Calculated properties

## the gas-phase dissociative ionization e⁻ + LaCl3(PMe3) → LaCl3 + PMe3⁺ + 2 e⁻
ωB97M-V//ωB97X-D3(BJ) results
remark: not checked against measurements
thermochemical threshold energy at 0 K: 9.02 eV

## reaction Hf(CH3O)(MeCp)2(CH3)* → Hf(cyclo[C(CH2)CHCHCHCH])(CH3O)(MeCp)(CH3)* + H* on Hf/N-terminated HfN(100)
harmonic transition-state theory on RPBE//rev-vdW-DF2 results
log10 of the reaction probability per collision from the gas (300 °C): -21.6

## amorphous InGaZnO4 of low density (5.24 g/cm³), O atom (bonded to 3 In and 1 Zn; 3.53 Å from the defect) at interstitial H (charge +1; as a hydroxyl; nearest metals Zn at 2.4 Å, Zn at 2.4 Å, Zn at 2.7 Å, In at 2.8 Å and Ga at 2.9 Å)
r2SCAN meta-GGA results
remark: not checked against measurements; a learned potential made the glass; includes a lasting rearrangement of the glass; without the cell's charged background, about 0.2 eV higher per unit of positive charge; with the core hole its sign may differ
initial-state O 1s binding-energy shift (relative to its element's mean in the defect-free film): 0.17 eV
initial-state O 1s binding-energy shift (relative to the same atom without the defect): 0.10 eV

## symmetric Σ17 (530)[001] tilt boundary in bcc W with Si atoms at the interface, interstitial, 1.14 solute atoms/nm²
r2SCAN + Landauer transport results
remark: this method missed its lab check on pure metals' clean boundaries; may not be converged
specific resistance added to the clean boundary's: -0.11 fΩ m²
specific resistance: 1.44 fΩ m²
mean electron reflection probability: 54.7 %
Landauer conductance per area: 0.3804 ×10¹⁵ S/m²

## adsorbate-free Mo(110), band of the twist of NH2 bonded to two Mo (mixed with the wag of NH2 bonded to two Mo; the higher in wavenumber of 2 such; one mode per cell) at the reacting site after the step N2H4 → NH2* + NH2* (N2H4 dissociates at its N-N bond), cell area 1.1 nm²
rev-vdW-DF2 results
remark: such values missed their lab check in r2SCAN+rVV10; the product may have lower forms
harmonic wavenumber: 663 cm-1

## cubic ScAl in Pm$\bar{3}$m, vacancy-mediated migration of Sn, substitutional on the Al site, paired with V_Al
RPBE on r2SCAN geometries results
remark: not checked against measurements
solute-vacancy binding energy (positive if they attract): 0.16 eV

## amorphous HfO$_2$ with 2 F substituted for each O at 0.8 per nm², from the bare surface, recoil ejection of HfF from the surface, kick along the outward normal to the entire HfF group with the ligands it shares with neighbours, 5 Hf–O and 1 F–Hf surface bonds, Hf 1.08 Å beneath the top atom, cell area 1.19 nm², 0 K
PBEsol on r2SCAN geometries results
remark: not checked against measurements; a learned potential made the glass
frozen-atom removal energy (to take neutral HfF far away with every atom frozen): 20.67 eV

## a-In–Ga–Zn–O with cation ratio In:Ga:Zn = 1:1:4, Zn atom (neighbours O at 1.88, 1.92 and 2.03 Å; nearest metal Zn at 2.64 Å; 1.77 Å from the defect) at an O vacancy with one H 2.3 Å away (charge 0; as H on metal; the missing O was bonded to 1 In and 3 Zn; the metals nearest to the vacant site are Zn at 1.7 Å, Zn at 1.8 Å, Zn at 1.8 Å, In at 2.3 Å and Ga at 3.6 Å)
r2SCAN meta-GGA results
remark: not checked against measurements; a learned potential made the glass; it may ionize in a larger cell; the isotropic part lacks core polarization; this form is never the stable one in HSE06
isotropic ⁶⁷Zn hyperfine coupling: 123 MHz
principal ⁶⁷Zn hyperfine value (smallest in size): 112 MHz
principal ⁶⁷Zn hyperfine value (middle in size): 116 MHz
principal ⁶⁷Zn hyperfine value (largest in size): 142 MHz

## the aqueous cleavage of the Si-Si bond of SiH3-SiH3 (a cluster model of silicon) by F⁻, 4 further explicit waters, etchant at 1 mol/L, associative path
ωB97M-V/C-PCM//B3LYP-D4 results
remark: this method missed its lab check
Gibbs energy of the reactant complex relative to the separated reactants (25 °C): 33.5 kJ/mol
Gibbs energy of the first transition state relative to the separated reactants (Si-F forms, 25 °C): 59.9 kJ/mol
Gibbs energy of the first intermediate relative to the separated reactants (adduct, 25 °C): 49.2 kJ/mol
Gibbs energy of the second intermediate relative to the separated reactants (with the bond broken and a new group on the center, 25 °C): 71.6 kJ/mol
Gibbs energy of the third intermediate relative to the separated reactants (with the bond broken and a new group on the center, 25 °C): 68.4 kJ/mol
Gibbs energy of the fourth transition state relative to the separated reactants (H transfer, 25 °C): 67.8 kJ/mol

## hydrogenated amorphous silicon carbonitride (SiCN:H) with 21% H (modelled as Si46N32C26H28), reaction Si-C + HCl → Si-Cl + H-C of one molecule with one Si-C bond, at one 1.92 Å bond picked as typical, with the attacked Si bonded to 1 H, 1 N and 2 C, and the leaving C to 4 Si at angles of 97°, 111° and 119° to the bond, in the product
r2SCAN+rVV10 results
remark: the glass is a bond-switching model; the molecule splits at another bond first
Bader charge of the attacked Si: 2.87 e
Bader charge of the leaving C: -2.18 e
Bader charge of the molecule's Cl: -0.78 e
Bader charge of the transferred H: 0.10 e

## SiHBr$_3$ surface species on a Mo$_5$Si$_3$(110) slab with silicon termination
r2SCAN+rVV10//rev-vdW-DF2 results
remark: the same calculation in rev-vdW-DF2 missed its lab check on binding energies
harmonic free energy of adsorption at 10 Pa (200 °C): 0.72 eV
harmonic free energy of adsorption at 10 Pa (300 °C): 0.97 eV
harmonic free energy of adsorption at 10 Pa (400 °C): 1.22 eV

## a-In–Ga–Zn–O with cation ratio In:Ga:Zn = 3:1:1, O atom (bonded to 2 In and 1 Ga; 3.08 Å from the defect) at an O vacancy with one H 2.9 Å away (charge -1; as H on metal; the missing O was bonded to 2 In, 1 Ga and 1 Zn; the metals nearest to the vacant site are Ga at 1.4 Å, In at 2.0 Å, In at 2.2 Å, Zn at 2.4 Å and Ga at 3.2 Å)
LAK on r2SCAN geometries results
remark: such values missed their lab check; a learned potential made the glass; the structure isn't a minimum in HSE06; it may ionize in a larger cell; metals trap two of the electrons, and in HSE06 such forms are almost never as stable as charge +1
quadrupole coupling C_Q of ¹⁷O: 4.91 MHz

## a-In–Ga–Zn–O with cation ratio In:Ga:Zn = 3:2:1, In atom (bonded to 6 O; 3.00 Å from the defect) at interstitial H (charge -1; as H on metal; nearest metals Zn at 1.8 Å, In at 1.9 Å, Ga at 2.6 Å, Ga at 3.0 Å and In at 3.0 Å)
r2SCAN meta-GGA results
remark: such values missed their lab check, which had only other elements; a learned potential made the glass; usually not the lowest form at this charge
quadrupole coupling C_Q of ¹¹⁵In: -138 MHz
field-gradient asymmetry η: 0.73

## a bilayer of H-MoSTe (Te-Mo-S from the bottom) on H-MoSTe (S-Mo-Te from the bottom) sliding from AbA BcB to AbA CaC stacking, sites lettered from the bottom, anions in capitals
optB86b-vdW results
remark: not checked against measurements; sensitive to the choice of valence shells
interlayer binding energy: 24.42 meV/Å²
sliding barrier: 14.82 meV per unit cell
sliding barrier per area: 1.535 meV/Å²
peak interlayer shear stress: 402 MPa

## AlN, interstitial N next to a Zr substitutional on Al, charge -2, Cs symmetry, local vibrational mode: the 2nd highest of 3, mostly of atoms other than the defect's N
r2SCAN meta-GGA results
isotope shift of the harmonic wavenumber (¹⁵N in place of ¹⁴N at the defect's N): -2.8 cm-1
isotope shift of the harmonic wavenumber (¹⁵N in place of ¹⁴N at an N 2.31 Å from the defect's N): -26.8 cm-1

## zinc-blende GaAs in F-43m, S on As's site next to interstitial H, charge +1, spin 1/2, about C3v symmetry, nucleus: As with 4 Ga at 2.42 to 2.46 Å, 3.64 Å from the atom with the most spin, mean of 3 alike
HSE06 hybrid DFT results
remark: this charge is never the stable one; the isotropic part lacks core polarization; in a test radical the isotropic part was over 25% off the all-electron value
principal ⁷⁵As hyperfine value (smallest in size): 9.57 MHz
principal ⁷⁵As hyperfine value (middle in size): 9.97 MHz
principal ⁷⁵As hyperfine value (largest in size): 12.5 MHz

## the gas-phase ligand exchange TiH2I2 + SiH4 → TiH3I + SiH3I
CCSD(T)//ωB97X-D3(BJ) results
remark: not checked against measurements
reaction enthalpy at 298 K: 135.6 kJ/mol

## hydrogen-passivated Si(100)-2×1 surface with one hydrogen atom on each dimer atom, etch step (*Si)2(*SiH)Si• + IF5(g) → (*Si)2(*SiH)SiF + IF4(g) (the dangling bond taking F from IF5), 1.18 nm² surface cell
HSE06-D3(BJ)//r2SCAN+rVV10 with a ωB97M-V cluster correction results
remark: not checked against measurements
adsorption energy before reaction (negative if bound): -0.37 eV

## gaseous Ta(SiH3)F4, name: tetrafluoro(silyl)tantalum
G0W0@ωB97X-D3(BJ)//ωB97X-D3(BJ) results
remark: not checked against measurements
binding energy of occupied level 7 (counted from the highest, with levels of like energy grouped): 16.0 eV
binding energy of occupied level 8 (counted from the highest, with levels of like energy grouped): 16.7 eV
binding energy of occupied level 9 (counted from the highest, with levels of like energy grouped): 17.3 eV
binding energy of occupied level 10 (counted from the highest, with levels of like energy grouped): 17.4 eV
binding energy of occupied level 11 (counted from the highest, with levels of like energy grouped): 17.8 eV
binding energy of occupied level 12 (counted from the highest, with levels of like energy grouped): 18.4 eV

## clean rutile GeO$_2$(110) surface, etch step ClF3(g) → ClF2 (on 1 O) + F (on 1 Ge) (ClF3 breaking its Cl-F bond), 1.07 nm² surface cell
r2SCAN+rVV10 results
remark: not checked against measurements; sensitive to the slab's thickness
adsorption energy before reaction (negative if bound): -0.98 eV
reaction energy (from the separated reactants to the product): -2.09 eV

## orthorhombic ordered Mg$_{0.5}$Zn$_{0.5}$O in Pmc2$_1$, S substitutional on O, ordered alloy, Wyckoff position 2a, neighbors: 2 Mg + 2 Zn, mean distance 1.98 Å, elemental reservoirs
r2SCAN with HSE06 band edges results
remark: not checked against measurements
formation energy with Fermi level in mid gap: 2.71 eV
most stable charge with Fermi level in mid gap: 0.00 e

## thermal ALD of Mo2N on Mo/N-terminated β-Mo2N(001) from MoCl4, then (CH3)2NNH2, doses: 10 Pa for 2 s then 100 Pa for 10 s, with 5 s purges
a mean-field microkinetic model on r2SCAN+rVV10//rev-vdW-DF2 (worse than guessing on published processes) results
remark: this model missed its lab check; the model lacks some of a nitride's states, so a lack of growth may be false; no growth of Mo2N, with solid MoCl2 favoured; that may be false, as this functional puts deposition too far uphill
net Mo growth per cycle (100 °C): 0.00 atoms/nm²
net N growth per cycle (100 °C): 0.00 atoms/nm²
net Mo growth per cycle (200 °C): 0.00 atoms/nm²
net N growth per cycle (200 °C): 0.00 atoms/nm²

## amorphous In-Zn oxide (In:Zn = 2:1), O atom (neighbours Zn at 1.99 Å (which has 4 O), In at 2.09 Å (6 O), In at 2.11 Å (4 O), In at 2.22 Å (6 O); 3.51 Å from the defect) at an O vacancy (charge 0; the missing O was bonded to 3 In; nearest metals In at 1.7 Å, In at 2.1 Å, In at 3.4 Å, In at 3.6 Å and In at 3.8 Å)
r2SCAN with half a core hole results
remark: such values missed their lab check; a learned potential made the glass; it may ionize in a larger cell
shift of the onset of the O K-edge absorption (relative to the same atom without the defect): 0.24 eV
shift of the centroid of the O K-edge absorption (relative to the same atom without the defect): -0.13 eV

## RhSi in Pnma, Au on Rh's site, rich limits set by the pure elements or spontaneous vacancies, ignoring other compounds
optB86b-vdW on r2SCAN geometries results
remark: not checked against measurements
solution energy (Rh-rich, Au from bulk Au): 1.63 eV
solution energy (Si-rich, Au from bulk Au): 0.06 eV

## elementary step NiCl$_2$(ads) + Si(ads) → NiCl(ads) + SiCl(ads) on Si-terminated NiSi$_2$(111) at a precoverage of 15.6 Si nm⁻², surface cell area 1.15 nm²
rev-vdW-DF2 results
remark: this method puts whole depositions too far uphill; an adsorbed state may be short-lived; it may split as it lands; the surface itself rearranges
reaction energy (each species adsorbed separately): -0.53 eV

## parallel bilayer of GaSe-type AlSe in AbbA BccB stacking, sites labeled bottom to top, uppercase for anions and lowercase for cations
HSE06-D3(BJ) on r2SCAN+rVV10 geometries results
remark: not checked against measurements
electrostatic potential step (vacuum above minus below): 1.6 mV

## O-site F in amorphous In-Ga mixed oxide ([In]:[Ga] = 1:2), O site, d(Ga–O) = 1.81, 1.86 Å and d(In–O) = 2.06 Å in the defect-free cell
HSE06 hybrid DFT results
remark: a learned potential made the glass; not checked against measurements; one site in one model
Fermi level, counted upwards from the conduction band minimum, at which the ion takes two electrons and parts into a neutral O vacancy and a distant ion (charge +1): 0.34 eV

## a-In–Ga–Zn–O with cation ratio In:Ga:Zn = 1:4:1, Ga atom (neighbours O at 1.82, 1.86, 1.91 and 1.94 Å; nearest metal Ga at 3.03 Å; 3.27 Å from the defect) at interstitial H (charge +1; as a hydroxyl; nearest metals Ga at 2.4 Å, Ga at 2.4 Å, Ga at 2.8 Å, Zn at 2.9 Å and Ga at 3.0 Å)
LAK ΔSCF on r2SCAN geometries results
remark: not checked against measurements; a learned potential made the glass; without the cell's charged background, about 0.2 eV higher per unit of positive charge
core-level Ga 2p binding-energy shift (relative to its element's mean in the defect-free film): 0.67 eV

## Ge, substitutional Te atom, uncharged
r2SCAN + T-matrix and Boltzmann transport results
remark: this method missed its lab check; sensitive to a small gap between the defect's levels
lattice thermal conductivity at 300 K (1e17 defects/cm³): 60.3 W/(m K)
lattice thermal conductivity at 300 K (1e18 defects/cm³): 59.7 W/(m K)
lattice thermal conductivity at 300 K (1e19 defects/cm³): 54.9 W/(m K)
lattice thermal conductivity at 300 K (1e20 defects/cm³): 37.3 W/(m K)
lattice thermal conductivity at 300 K (1e21 defects/cm³): 15.1 W/(m K)

## (101) surface of α-cristobalite SiO$_2$ with 4.9 Q³ silanols/nm², band of the bend of OH bonded to Hf and Si (the higher in wavenumber of 2 such; one mode per cell) at the reacting site after the step O-Hf(C5H5)(OH)2* + H2O → O-Hf(OH)3* + CpH (earlier: HfCp(NMe2)3 binds at O-H and loses NMe2 as HNMe2, then H2O replaces the grafted group's NMe2 with OH, releasing HNMe2 (twice)), cell area 1.6 nm²
rev-vdW-DF2 results
remark: not checked against measurements; the product may have lower forms
infrared intensity (per cell, field normal to the surface): 220 km/mol

## bare β-Ga2O3(010), C atom (bonded to 3 H and C; C-C 1.52 Å) of intact adsorbed acetylacetone (enol), coverage 0.73 per nm²
PBEsol ΔSCF on r2SCAN+rVV10 geometries results
remark: not checked against measurements; the surface is metastable, as it has a lower form; at best metastable, as a reacted form is lower; a bond of the surface opens
core-level C 1s binding-energy shift (relative to C bonded to 3 H and C in gaseous Hacac, 1.49 Å from its heavy neighbour): -1.24 eV

## Si$_2$H$_6$ on EtCp-covered Ni/Si-terminated NiSi(111) (1.9 EtCp per nm²), surface cell area 1.54 nm²
RPBE//rev-vdW-DF2 results
remark: the same calculation in rev-vdW-DF2 missed its lab check on clean surfaces
adsorption energy (negative if bound): 0.28 eV